Simulation summary

According to MACE-MPA-0 (machine-learned potential), monoclinic Cu2Ga2InAlO8 (space group Pm) has a S-wave velocity of the polycrystalline material of 2.699 km/s and a Θ_D (elastic) of 405.0 K. At the PET-MAD-S 1.6 (machine-learned potential) level, rhombohedral Pd4Sb4TeSe3 (space group R3) shows a S-wave velocity of the polycrystalline material of 1.948 km/s and a Θ_D (elastic) of 230.7 K.